Simulation summary

| crystal | space group | system | theory | result |
|---|---|---|---|---|
| Sr2RuNbO6 | C2/m, monoclinic | (001) plane strained biaxially by +0.8% | DFT-PBEsol | lattice constant a 9.759 Å; lattice constant b 5.623 Å; lattice constant c 5.598 Å; density 6.202 g/cm³; mean distance to the nearest neighbour 2.104 Å; shortest distance from Sr to its first shell of neighbours 2.593 Å |
| InGaAl2AsSb3 | Pm, monoclinic | +1% [010] uniaxial strain | DFT-r2SCAN | lattice constant a 7.110 Å; lattice constant b 4.365 Å; lattice constant c 7.489 Å; density 4.850 g/cm³; mean distance to the nearest neighbour 2.603 Å; shortest distance from As to its first shell of neighbours 2.508 Å |
| Co3NiSi4 | R3 | +1.5% biaxial strain in the (0001) plane | DFT-PBEsol | lattice constant a 6.309 Å; lattice constant c 7.565 Å; density 6.645 g/cm³; mean distance to the nearest neighbour 2.320 Å; shortest distance from Si to its first shell of neighbours 2.320 Å; longest distance from Si to its first shell of neighbours 2.774 Å |
| W3Mo5 | Cmm2, orthorhombic | +2.4% [100] uniaxial strain | DFT-r2SCAN | lattice constant a 3.236 Å; lattice constant b 4.449 Å; lattice constant c 17.76 Å; density 13.40 g/cm³; mean distance to the nearest neighbour 2.745 Å; shortest distance from W to its first shell of neighbours 2.747 Å |